{"compound": "ordered Hf0.5Ti1.5Cu", "space_group": "P4mm", "method": "r²SCAN", "hafnium 5d density of states at the Fermi energy per eV per hafnium atom": 0.34, "titanium 3d density of states at the Fermi energy per eV per titanium atom": 0.44, "copper 3d density of states at the Fermi energy per eV per copper atom": 0.058}
{"compound": "RuIr5", "space_group": "P4/mmm", "method": "r²SCAN", "ruthenium 4d density of states at the Fermi energy per eV per ruthenium atom": 0.97, "iridium 5d density of states at the Fermi energy per eV per iridium atom": 0.79}
{"compound": "YGa2Sb", "space_group": "P4/mmm", "method": "r²SCAN", "yttrium 4d density of states at the Fermi energy per eV per yttrium atom": 0.32, "gallium 4s density of states at the Fermi energy per eV per gallium atom": 0.057, "gallium 4p density of states at the Fermi energy per eV per gallium atom": 0.21, "antimony 5s density of states at the Fermi energy per eV per antimony atom": 0.035, "antimony 5p density of states at the Fermi energy per eV per antimony atom": 0.18}
{"compound": "Cr3Rh2Ir3", "space_group": "Immm", "method": "r²SCAN", "chromium 3d density of states at the Fermi energy per eV per chromium atom": 0.64, "rhodium 4d density of states at the Fermi energy per eV per rhodium atom": 0.71, "iridium 5d density of states at the Fermi energy per eV per iridium atom": 0.53}